Simulation summary

Calculations on pyrochlore Ir$_{2}$Lu$_{2}$O$_{7}$ with vdW-DF yield a DOS near E$_{F}$ (about ±0.4 eV) of 0.461 states/eV per atom.
With HISS, we obtain for Ag substituting for Zn in LaPt2Zn2 (space group P2/m) (1 in 12) a DOS near E$_{F}$ (about ±0.4 eV) of 0.364 states/eV per atom.
Calculations on the V$_\text{Y}^{0}$ defect (site 1 of 3) in tetragonal Ag$_{4}$Y$_{3}$Mg (space group P4/mmm, tetragonal) (32-atom cell) with HSE12 yield a DOS near E$_{F}$ (about ±0.4 eV) of 0.565 states/eV per atom.
With GGA-PBEsol, we obtain for Hf substituting for Zr (8-fold site) in Zr5Pb3Te (space group P63/mcm) (1 in 20) a DOS near E$_{F}$ (about ±0.4 eV) of 0.510 states/eV per atom.
Calculations on the Pb$_\text{In}$ defect in hexagonal SnInY$_{4}$C$_{2}$ (space group P-6m2, hexagonal) (1 in 4) with r2SCAN meta-GGA yield a DOS near E$_{F}$ (about ±0.4 eV) of 0.389 states/eV per atom.
Calculations on the V$_\text{Ga}^{0}$ defect in monoclinic Sn$_{4}$Ga$_{2}$In$_{5}$ (space group C2/m, monoclinic) (33-atom cell) with HSE06 hybrid DFT yield a DOS near E$_{F}$ (about ±0.4 eV) of 0.418 states/eV per atom.
Calculations on orthorhombic PtPd$_{2}$W (space group Fmmm, orthorhombic) with GGA-PBEsol yield a DOS near E$_{F}$ (about ±0.4 eV) of 0.590 states/eV per atom and a WPd$_{3}$–WPt$_{3}$ mixing energy (I4/mmm endmembers as reference) of -17.39 meV per atom.
Calculations on tetragonal Pt$_{3}$Nb (space group I4/mmm, tetragonal) with GGA-PBEsol yield a DOS near E$_{F}$ (about ±0.4 eV) of 0.558 states/eV per atom.
Calculations on Sc2IrPt3 (space group R-3m) with SOGGA yield a DOS near E$_{F}$ (about ±0.4 eV) of 0.881 states/eV per atom.
With optB88-vdW, we obtain for tetragonal CoIr$_{5}$Mg$_{2}$B$_{2}$ (space group P4/mbm, tetragonal) a DOS near E$_{F}$ (about ±0.4 eV) of 0.573 states/eV per atom, a degree of spin polarisation around E$_{F}$ of -29.13 % and a maximum local spin moment of 1.744 μB.
With r2SCAN meta-GGA, we obtain for orthorhombic C$_{2}$Sn$_{5}$Pb (space group Pmm2, orthorhombic) a DOS near E$_{F}$ (about ±0.4 eV) of 0.358 states/eV per atom.
With WC, we obtain for Ba substituting for La in LaRu2AlO6 (space group Pmn21) (1 in 4) a DOS near E$_{F}$ (about ±0.4 eV) of 0.634 states/eV per atom.
Calculations on the C$_\text{i}^{0}$ defect in tetragonal SnGaIr$_{2}$Sr (space group P4/nmm, tetragonal) (30-atom cell) with r2SCAN meta-GGA yield a DOS near E$_{F}$ (about ±0.4 eV) of 0.434 states/eV per atom.
Calculations on trigonal In$_{8}$Co (space group P31m, trigonal) with DFT-LDA yield a DOS near E$_{F}$ (about ±0.4 eV) of 0.528 states/eV per atom.
Calculations on a neutral Ta vacancy (site 1 of 3) in Ta6Nb2CN3 (space group P2/m) (24-atom cell) with r2SCAN meta-GGA yield a DOS near E$_{F}$ (about ±0.4 eV) of 0.389 states/eV per atom.
With rMS-RPBEl, we obtain for trigonal Pt$_{3}$Nb$_{2}$S$_{8}$Se$_{2}$ (space group P-3m1, trigonal) a DOS near E$_{F}$ (about ±0.4 eV) of 0.336 states/eV per atom.
Calculations on the In$_\text{Mg}^{0}$ defect (13-fold site) in hexagonal In$_{2}$ZnMg$_{6}$ (space group P-62m, hexagonal) (27-atom cell) with GGA-PBEsol yield a DOS near E$_{F}$ (about ±0.4 eV) of 0.397 states/eV per atom.
Calculations on the Mg$_\text{Al}$ defect in AlTa$_{3}$C$_{2}$ MAX phase (1 in 8) with HSE06 hybrid DFT yield a DOS near E$_{F}$ (about ±0.4 eV) of 0.192 states/eV per atom.
With r2SCAN meta-GGA, we obtain for Si2CGe (space group Pmm2) a DOS near E$_{F}$ (about ±0.4 eV) of 0.088 states/eV per atom.
Calculations on tetragonal Al$_{4}$NiPtIr$_{2}$ (space group P4mm, tetragonal) with HSE06 hybrid DFT yield a DOS near E$_{F}$ (about ±0.4 eV) of 0.186 states/eV per atom.
Calculations on hexagonal Zr$_{3}$O (space group P6$_{3}$22, hexagonal) with HSE06 hybrid DFT yield a DOS near E$_{F}$ (about ±0.4 eV) of 0.472 states/eV per atom.
With mBEEF, we obtain for Hf5Fe2Au (space group I4/mcm) a DOS near E$_{F}$ (about ±0.4 eV) of 0.824 states/eV per atom.
Calculations on V (space group Im-3m) with r2SCAN meta-GGA yield a DOS near E$_{F}$ (about ±0.4 eV) of 1.593 states/eV per atom.
Calculations on the In$_\text{i}^{0}$ defect in tetragonal Sn$_{4}$InAg$_{15}$ (space group P4/mmm, tetragonal) (40-atom cell) with GGA-PBEsol yield a DOS near E$_{F}$ (about ±0.4 eV) of 0.311 states/eV per atom.
With r2SCAN meta-GGA, we obtain for the Cd$_\text{In}$ defect (next to 1 Ag, 6 In and 4 Ni) in trigonal In$_{9}$AgNi$_{5}$ (space group P31m, trigonal) (5.56% Cd) a DOS near E$_{F}$ (about ±0.4 eV) of 0.315 states/eV per atom.
With WC, we obtain for the Si$_\text{Ga}$ defect in cubic GaSc$_{3}$ (space group Pm-3m, cubic) (25% Si) a DOS near E$_{F}$ (about ±0.4 eV) of 1.298 states/eV per atom.
Calculations on orthorhombic Ti$_{2}$CaO$_{4}$ (space group Cmcm, orthorhombic) with r2SCAN+D3(BJ)-ATM+SOC yield a DOS near E$_{F}$ (about ±0.4 eV) of 0.416 states/eV per atom.
With AM05, we obtain for tetragonal Al$_{7}$GaLa$_{2}$ (space group P-4m2, tetragonal) a DOS near E$_{F}$ (about ±0.4 eV) of 0.470 states/eV per atom.
With DFT-LDA, we obtain for the Ba$_\text{Sr}$ defect (14-fold site) in rhombohedral Ag$_{2}$Sr$_{3}$ (space group R-3, rhombohedral) (5.56% Ba) a DOS near E$_{F}$ (about ±0.4 eV) of 0.765 states/eV per atom.
With r2SCAN+SOC, we obtain for triclinic TaNb$_{4}$TiC$_{6}$ (space group P1, triclinic) a DOS near E$_{F}$ (about ±0.4 eV) of 0.323 states/eV per atom.
With r2SCAN meta-GGA, we obtain for W substituting for Mo in MoMn2Ga (space group P4/mmm) (25% W) (remark: doubtful) a DOS near E$_{F}$ (about ±0.4 eV) of 0.740 states/eV per atom, a degree of spin polarisation around E$_{F}$ of 39.23 %, a net spin magnetisation per cell of 19.46 μB and a maximum local spin moment of 2.879 μB.
With HSE06 hybrid DFT, we obtain for Ir substituting for Co (13-fold site) in Fe7Co5Pd2 (space group P4/mmm) (20% Ir) (remark: doubtful: it relaxed to a cell whose proportions differ from the given one's by over 8%) a DOS near E$_{F}$ (about ±0.4 eV) of 0.303 states/eV per atom, a degree of spin polarisation around E$_{F}$ of -27.49 %, a net spin magnetisation per cell of 32.52 μB and a maximum local spin moment of 3.678 μB.